Computed values

- BN (F$\bar{4}$3m), As interstitial (As$_{\mathrm{i}}$): DD-RSH-CAM (remark: the guest may have taken a host atom's site) closest arsenic–nitrogen distance, charge state +4 1.75 Å, closest arsenic–nitrogen distance, charge state +3 1.77 Å, closest arsenic–nitrogen distance, charge state +1 1.77 Å, closest arsenic–boron distance, charge state 0 1.83 Å, closest arsenic–boron distance, charge state -1 1.83 Å
- GaN, As interstitial (As$_{\mathrm{i}}$): r2SCAN meta-GGA closest arsenic–nitrogen distance, charge state +3 1.80 Å, closest arsenic–nitrogen distance, charge state +1 1.87 Å, closest arsenic–nitrogen distance, charge state 0 1.78 Å, closest arsenic–nitrogen distance, charge state -1 1.84 Å
- Si2ON2 (Cmc21), interstitial As: HSE06 hybrid DFT closest arsenic–nitrogen distance, charge state +3 2.07 Å, closest arsenic–oxygen distance, charge state +2 2.04 Å, closest arsenic–oxygen distance, charge state +1 2.20 Å, closest arsenic–oxygen distance, charge state 0 2.10 Å, closest arsenic–oxygen distance, charge state -1 2.14 Å, closest arsenic–silicon distance, charge state -3 2.21 Å
- anosovite-type Ta$_{3}$N$_{5}$, As interstitial (As$_{\mathrm{i}}$): HSE06 hybrid DFT closest arsenic–nitrogen distance, charge state +3 1.89 Å, closest arsenic–nitrogen distance, charge state +1 1.99 Å, closest arsenic–nitrogen distance, charge state -1 2.00 Å
- YAl$_{3}$N$_{4}$ (Cm), As at the N position (As$_{\mathrm{N}}$), alloy with ordered site occupancy, 2a crystallographic site with 4 adjacent aluminum atoms, 2.02 Å away on average: r2SCAN meta-GGA closest arsenic–nitrogen distance, charge state +3 1.82 Å, displacement of As from the lattice site in charge state +3 0.21 Å, closest arsenic–nitrogen distance, charge state +2 1.91 Å, displacement of As from the lattice site in charge state +2 0.14 Å, closest arsenic–aluminum distance, charge state +1 2.46 Å, displacement of As from the lattice site in charge state +1 0.23 Å
- wurtzite InN (P63mc), interstitial As: DD-RSH-CAM closest arsenic–nitrogen distance, charge state +3 1.87 Å
- Si2CN4 (Aea2), As on Si's site: r2SCAN meta-GGA closest arsenic–nitrogen distance, charge state +1 1.76 Å, displacement of As from the lattice site in charge state +1 0.05 Å, closest arsenic–nitrogen distance, charge state 0 1.85 Å, displacement of As from the lattice site in charge state 0 0.29 Å, closest arsenic–nitrogen distance, charge state -1 1.91 Å, displacement of As from the lattice site in charge state -1 0.43 Å
- Al7BN8 (Cm), interstitial As, an ordered alloy: r2SCAN meta-GGA closest arsenic–nitrogen distance, charge state +3 1.82 Å, closest arsenic–nitrogen distance, charge state +2 1.90 Å, closest arsenic–boron distance, charge state +1 1.94 Å, closest arsenic–boron distance, charge state 0 1.88 Å, closest arsenic–boron distance, charge state -1 1.90 Å, closest arsenic–boron distance, charge state -2 1.84 Å